DFT results

Pd3B (Pnma) by rev-vdW-DF2 (remark: not checked against measurements; counts from a falsely ferromagnetic state of an element) => Gibbs free energy of formation at 200 °C (harmonic approximation) -0.280 eV/atom, Gibbs free energy of formation at 300 °C (harmonic approximation) -0.283 eV/atom, Gibbs free energy of formation at 400 °C (harmonic approximation) -0.287 eV/atom
amorphous multicomponent oxide with In, Ga and Zn cations in a mole ratio of 2:1:2, O atom (bonded to 1 In and 3 Zn at 1.98 to 2.11 Å), defect-free, melt-quenched sample 4 by r²SCAN (remark: such values missed their lab check; a learned potential made the glass) => ¹⁷O C_Q -3.91 MHz, η_Q 0.54
O2 molecule at an interstitial site in amorphous InGaZnO with an In:Ga:Zn ratio of 5:1:6, at a site beside a void where it rests at charge 0 as a triplet O2 molecule, with O bonded to Zn at 2.41 Å, and O bonded to Zn at 2.44 Å, Zn at 2.47 Å by HSE06 (relaxed in HSE06) (remark: a learned potential made the glass; not checked against measurements, and a related check on crystals missed; one site in one model) => correlation energy U including structural relaxation 0.54 eV
anatase TiO2 (I41/amd) by LDA (remark: this method missed its lab check) => calculated electronic band gap 2.1 eV; vs expt.: band gap = 3.28 eV (anatase, commercial powder, 9 m2/g)
In2S3 monolayer (α-In2Se3 prototype), subjected to -1% biaxial strain, after structural optimization of a polar input geometry, tetracoordinate metal beneath hexacoordinate metal by r²SCAN (remark: not checked against measurements; another form is lower than the polar one) => unit cell length a 3.850 Å, distance between the top and bottom atomic planes 6.40 Å, height of the middle anion above the metals' mean 0.372 Å, 2D polarization P_z (+z upward, normal to the layers) -14.52 pC/m, electrostatic potential difference (top vacuum minus bottom vacuum) -1.640 V, mean in-plane 2D stress (positive if tensile) -1.23 N/m
methyl-terminated amorphous SiO2 with residual OH (2.8 Si-CH3 and 1.4 OH per nm²), a model of SiOCH, reaction O-H* + TaCl5 → O-TaCl4* + HCl at a full inhibitor layer of (dimethylamino)trimethylsilane (bound by SiMe3(NMe2) + H* → SiC3H9* + C2H7N; 0.7 per nm²), lateral cell area 1.45 nm², under 10 Pa of gas by transition-state theory on r2SCAN+rVV10 (remark: not checked against measurements; one patch of a glass that a learned potential made; the slab may have a lower form; with estimated vibrations) => log10 of the net rate per site in s⁻¹ at 250 °C, ignoring competing reactions -14.6, log10 of the net rate per site in s⁻¹ at 400 °C, ignoring competing reactions -11.5, log10 of the net rate per site in s⁻¹ at 550 °C, ignoring competing reactions -9.5
glassy InGaZnO4, Zn atom (with a share of the trapped electrons; neighbours O at 2.03, 2.03 and 2.30 Å; nearest metal Ga at 2.55 Å; 5.51 Å from the defect) at interstitial H (charge -1; as a hydroxyl; nearest metals Zn at 2.5 Å, Zn at 2.5 Å, Ga at 2.7 Å, In at 2.9 Å and Ga at 3.0 Å) by r²SCAN (remark: not checked against measurements; a learned potential made the glass; it may ionize in a larger cell; metals trap two of the electrons, and in HSE06 such forms are almost never as stable as charge +1; without the cell's charged background, about 0.2 eV higher per unit of positive charge; with the core hole its sign may differ) => initial-state zinc 1s core-electron binding energy minus its mean value in the film without defects 0.52 eV, ΔE_B(Zn 1s, initial state) with respect to the same site in the defect-free cell -0.22 eV
near-interfacial V_O defect with one S atom added, a-Al2O3 on a-InGaZnO4, distance from interface 1 into the amorphous Al2O3: 2.0 Å by HISS (remark: one site in one model; the same calculation in HSE06 missed its lab check) => (+2/0) charge transition level above the VBM of amorphous InGaZnO4 2.67 eV